* Ti5Ge3 in P6_3/mcm, no. 193, Ge-site Mn, on 1 of 12 sublattice sites: r2SCAN+rVV10 substitution energy E_sub 2.64 eV